When Ta3Nb2Ir15 in R-3m is calculated with derived from the RPA on the volume (on r2SCAN's orbitals), the mass density ρ within the random phase approximation (RPA) is 20.27 g/cm³.

We ran derived from the RPA on the volume (on r2SCAN's orbitals) on InLa₃O₆ in R3, No. 146 and found that its mass density ρ within the random phase approximation (RPA) is 6.47 g/cm³.

When Ba₃H₄ in P6₃/mcm, No. 193 is calculated with derived from the RPA on the volume (on r2SCAN's orbitals), the mass density ρ within the random phase approximation (RPA) is 4.36 g/cm³.

When KLi2(OH)3 in P21/m is calculated with derived from the RPA on the volume (on r2SCAN's orbitals), the mass density ρ within the random phase approximation (RPA) is 2.02 g/cm³.

We ran derived from the RPA on the volume (on r2SCAN's orbitals) on Ni₂Sr₃H₉ in P-3m1, No. 164 and found that its mass density ρ within the random phase approximation (RPA) is 4.33 g/cm³.

We ran derived from the RPA on the volume (on r2SCAN's orbitals) on Ga₂GeO₅ in Pnnm, No. 58 and found that its mass density ρ within the random phase approximation (RPA) is 4.95 g/cm³. When Ga2GeO5 (Pnnm) is measured, the density is 4.98 g/cm³.

We ran derived from the RPA on the volume (on r2SCAN's orbitals) on AlBe₄Mn in P-6m2, No. 187 and found that its mass density ρ within the random phase approximation (RPA) is 3.49 g/cm³.

When CoAuO2 in P63/mmc is calculated with derived from the RPA on the volume (on r2SCAN's orbitals), the mass density ρ within the random phase approximation (RPA) is 10.79 g/cm³.

When Mg4(BH4)(BO3)2F in P2 is calculated with derived from the RPA on the volume (on r2SCAN's orbitals), the mass density ρ within the random phase approximation (RPA) is 1.70 g/cm³.